{"formula": "FeMoN2", "sg": "P6_3mc", "xc": "r2SCAN meta-GGA", "bulk modulus B [GPa]": 290}
{"formula": "Sr2Pa2O7", "sg": "Fd-3m", "xc": "r2SCAN+rVV10", "bulk modulus B [GPa]": 111}
{"formula": "YCoSi", "sg": "Pnma", "xc": "r2SCAN meta-GGA", "bulk modulus B [GPa]": 98}
{"formula": "Zn11Se10Cl2", "sg": "P-4m2", "xc": "r2SCAN+rVV10", "bulk modulus B [GPa]": 48}
{"formula": "Li4AgI5", "sg": "Pna21", "xc": "r2SCAN+rVV10", "bulk modulus B [GPa]": 19}
{"formula": "Ni4FeO5", "sg": "I4/m", "xc": "r2SCAN+U", "bulk modulus B [GPa]": 205}
{"formula": "LiAu7", "sg": "I4/mmm", "xc": "r2SCAN meta-GGA", "bulk modulus B [GPa]": 134}
{"formula": "CaGd2O4", "sg": "Fd-3m", "xc": "r2SCAN meta-GGA", "bulk modulus B [GPa]": 114}